First-principles data

Task: estimate the DFT-r2SCAN result for the nickel indium carbide NiIn4C2 (P-3).
Answer: atomic volume 19.6 Å³/atom

Q: What does r2SCAN+rVV10 give for intermetallic Os2HfSn (Fm-3m)?
A: The net spin moment is 0.00 μB per atom.

Q: What does DFT-HSE06 give for BrF (P212121)?
A: The computed minimum direct band gap is 3.44 eV.

Task: estimate the DFT-HSE06 result for CuMg4V2O10 (P1).
Answer: atomic volume 10.9 Å³/atom